Calculated properties

r2SCAN meta-GGA predicts that B2SbAs (space group P3m1) has an E − E(Cm order, 44% unlike pairs) of 10.57 meV per atom.